DFT results

[transition-state theory on optB88-vdW//r²SCAN+rVV10 (no better than guessing on published processes)] bare Ru(0001) surface versus a methylated amorphous SiO2 surface used to model SiOCH, with 2.8 Si-CH3 and 1.4 OH per nm², initial uptake of dicarbonyl(cyclopentadienyl)cobalt after the inhibitor acetylacetone (enol) (100 Pa; a layer with a one-molecule gap in each cell wherever it stays), precursor at 10 Pa (remark: r2SCAN+rVV10 missed its lab check on sticking probabilities; first steps on ideal surfaces, not a film's selectivity; one patch of a glass that a learned potential made; the slab may have a lower form; this approach missed its lab check on selectivity; uptake on Ru(0001) is rough): orders of magnitude by which uptake on Ru(0001) is faster than on SiOCH at 150 °C = 15.0, orders of magnitude by which uptake on Ru(0001) is faster than on SiOCH at 250 °C = 12.6, orders of magnitude by which uptake on Ru(0001) is faster than on SiOCH at 350 °C = 11.2